Calculated properties

Formula  Space group  Method  μ0M [T]  Modulus of the electron spin polarization P(EF) [%]
Fe1 Se2 Sn1  P21/m  GGA-PBE  0.00  0.0